Computed values

La2Ag2Zn [C2/m] | r2SCAN | shear modulus: 11.7 GPa | Young modulus: 32.8 GPa | Poisson ratio: 0.40 | volumetric mass density: 7.24 g cm⁻³ | bulk modulus under hydrostatic loading: 52.7 GPa | elastic anisotropy (universal index): 0.30
Sr-La-Zn compound SrLaZn10 [Pmmm, orthorhombic] | r2SCAN | atomic volume: 18 Å^3/atom
Rb3U3Ge2O13 [P-62c, hexagonal] | r2SCAN+U | electron density-of-states effective mass: 7.3 m₀ | effective density of states for electrons at T = 300 K: 5e+20 cm⁻³ | splitting between the lowest CB and the next like-spin CB: 0.00 eV | m*_DOS,h: 32 m₀ | VB effective density of states at 300 K: 4.5e+21 cm⁻³ | E(VB) − E(VB−1) in the spin channel of the valence-band maximum: 0.02 eV
Au4In2Si (gold indium silicide) [P21/m, monoclinic] | r2SCAN | lightness (L*): 88 | CIELAB red-green coordinate a*: 0.00 | CIE b*: 3 | C* (CIELAB color): 3
Ta2V3Mo3 [Immm] | r2SCAN | interband imaginary permittivity ε″ at 0.5 eV: 93 | interband imaginary permittivity ε″ at 0.75 eV: 41 | interband imaginary permittivity ε″ at 1 eV: 30 | interband imaginary permittivity ε″ at 1.25 eV: 29 | interband imaginary permittivity ε″ at 1.5 eV: 30 | interband imaginary permittivity ε″ at 2 eV: 26
YbMnSi [Pnma] | r2SCAN | magnetic moment: 0.0 Bohr magnetons per atom
Cs2HfW3O12 (cesium hafnium tungsten oxide) [C2, monoclinic] | r2SCAN | E_hull: 0.0 meV atom⁻¹ | cohesive energy (E_coh): 6.30 eV/atom | volumetric mass density: 6.87 g cm⁻³ | SOC-corrected formation energy: -2.642 eV/atom
Yb2Ru3RhSi4 (ytterbium ruthenium rhodium silicide) [P-4m2, tetragonal] | r2SCAN | D(E_F) with spin-orbit interaction: 1.38 per eV per atom
Cd2GeS4 [I-42m, tetragonal] | r2SCAN+SOC | SOC-induced valence-band spin splitting: 0.00 meV | valence-band spin-splitting coefficient α: 0.08 eV Å | CB spin splitting: 0.00 meV
V3O5F [Pmn21, orthorhombic] | r2SCAN+U | magnetic moment: 0.4 Bohr magnetons per atom
ordered Cs0.5K0.5C [Pnma, orthorhombic] | r2SCAN | electron effective mass along the b axis: 1.1 m₀ | electron effective mass m_e* along the a direction: 1.1 m₀ | electron effective mass along c: 2.6 m₀
ZrTi3In2N2 (zirconium titanium indium nitride) [P3m1, trigonal] | r2SCAN | reflectivity (450 nm): 49 % | reflectivity (550 nm): 53 % | reflectivity (633 nm): 54 % | reflectivity (650 nm): 54 %
Y-Co-Al compound Y3Co8Al [R3m, rhombohedral] | r2SCAN | 4d-projected electron count per Y site in the occupied bands: 2.4 | yttrium 4d band centre (filled states only, Fermi level at zero): -2.54 eV | 3d-projected electron count per Co site in the occupied bands: 7.8 | cobalt 3d band centre (filled states only, Fermi level at zero): -2.45 eV | 3p-projected electron count per Al site in the occupied bands: 2.5 | aluminum 3p band centre (filled states only, Fermi level at zero): -3.18 eV
CaNi2SiP [P4/nmm, tetragonal] | r2SCAN | interband imaginary permittivity ε″ at 0.5 eV: 48 | interband imaginary permittivity ε″ at 0.75 eV: 32 | interband imaginary permittivity ε″ at 1 eV: 24 | interband imaginary permittivity ε″ at 1.25 eV: 20 | interband imaginary permittivity ε″ at 1.5 eV: 13 | interband imaginary permittivity ε″ at 2 eV: 9.6
Sr2MnHfO6 [I4/m] | r2SCAN+U | magnitude of the spin contribution to the manganese magnetic moment in the presence of SOC: 2.57 Bohr magnetons
La-Ru-Ga-Sn compound La2Ru2GaSn [Cm, monoclinic] | r2SCAN | average Bader volume per La atom: 22.7 Å3 | average Bader volume per Ru atom: 22.1 Å3 | average Bader volume per Ga atom: 20.6 Å3 | average Bader volume per Sn atom: 27.1 Å3
Y-Ru compound YRu [P63/mmc, hexagonal] | r2SCAN | ΔE_f: -0.3 eV/atom
Ta2PtC (tantalum platinum carbide) [R-3m, rhombohedral] | r2SCAN | ΔE_f: -0.6 eV/atom
Ca6Co2Sn7 [C2/m] | r2SCAN | D(E_F) with spin-orbit interaction: 0.26 per eV per atom
Sc-Rh-Ga compound Sc4RhGa3 [P4/mmm, tetragonal] | r2SCAN | interband imaginary permittivity ε″ at 3 eV: 13 | interband imaginary permittivity ε″ at 5 eV: 9.5
U3Si (triuranium silicide) [Pm-3m, cubic] | r2SCAN | shortest U–Si bond length: 3.00 Å | minimum U–U interatomic distance: 3.00 Å
Ba-Ag-Bi compound Ba8AgBi5 [I-4, tetragonal] | r2SCAN+rVV10 | 6p-projected electron count per Bi site in the occupied bands: 4.9 | DOS-weighted average of E − E_VBM over occupied Bi 6p states: -0.86 eV
Ba-Sr-Zn compound Ba2SrZn9 [R-3m, rhombohedral] | r2SCAN | avg. Bader charge (Ba): 1.05 e | avg. Bader charge (Sr): 1.36 e | avg. Bader charge (Zn): -0.38 e
La-Co-Ni compound La4CoNi3 [Pmm2, orthorhombic] | r2SCAN | 3d-projected electron count per Ni site in the occupied bands: 8.9 | nickel 3d band centre (filled states only, Fermi level at zero): -1.79 eV